rearranged form of amorphous Al2O3 with F, one impact of a neutral 25 eV Ar atom, incident along the normal, aimed at a point 0.1 Å from the highest atom, which is F, on a line that passes 0.07 Å from F 1.3 Å above the top and 0.98 Å from Al at the top, slab at 0 K, depths below the host's highest atom, negative above it | r2SCAN molecular dynamics (remark: one trajectory, not a mean; a learned potential made the glass) | kinetic energy of the projectile (at 1.2 fs): 25.01 eV | kinetic energy of the projectile (at 7.1 fs): 24.85 eV | kinetic energy of the projectile (at 13 fs): 22.83 eV | kinetic energy of the projectile (at 20.5 fs): 9.58 eV | kinetic energy of the projectile (at 39.8 fs): 1.17 eV | kinetic energy of the projectile (at 67 fs): 0.99 eV
bare α-quartz SiO2(0001) with surface bonds closed into ≡Si–O–Si≡ bridges, one impact of a neutral 25 eV Ar atom, normal incidence, impact parameters 1.66 Å to top-layer O and 1.59 Å to O at depth 0.2 Å, slab at 0 K, depth measured from the topmost host atom, positive inward | r2SCAN molecular dynamics (remark: one trajectory, not a mean) | kinetic energy of the projectile (at 35.6 fs): 10.89 eV | kinetic energy of the projectile (at 44.5 fs): 11.26 eV | kinetic energy of the projectile (at 91 fs): 2.77 eV | kinetic energy of the projectile (at 222.3 fs): 0.02 eV | kinetic energy of the projectile (at 348.3 fs): 0.02 eV | kinetic energy of the projectile (at 516.3 fs): 0.04 eV
clean W(110) surface, one impact of a neutral 50 eV Ar atom, incidence angle 30° to the normal, impact parameters 0.55 Å (W, at the top) and 0.63 Å (W, 2.1 Å below the top), 0 K, depth zero at the highest host atom, positive inward, negative outward | r2SCAN molecular dynamics (remark: one trajectory, not a mean) | kinetic energy of the projectile (at 24.4 fs): 11.46 eV | kinetic energy of the projectile (at 30.1 fs): 24.16 eV | kinetic energy of the projectile (at 41.4 fs): 29.15 eV | kinetic energy of the projectile (at 52.2 fs): 29.84 eV | kinetic energy of the projectile (at 57.7 fs): 29.91 eV | kinetic energy of the projectile (at 68.5 fs): 29.93 eV
reconstructed adsorbate-free β-Si3N4(0001), one impact of a neutral 25 eV H atom, normal incidence, aim offset 0.1 Å from the highest Si atom, miss distances 0.10 Å from Si 0.6 Å under the top and 1.66 Å from N at the top, slab 0 K, depth below the host's highest atom, negative above | r2SCAN molecular dynamics (remark: the pseudopotentials make the closest collision's repulsion too low; one trajectory, not a mean) | kinetic energy of the projectile (at 5.7 fs): 21.94 eV | kinetic energy of the projectile (at 6.6 fs): 22.21 eV | kinetic energy of the projectile (at 7.6 fs): 22.22 eV | kinetic energy of the projectile (at 8.6 fs): 22.21 eV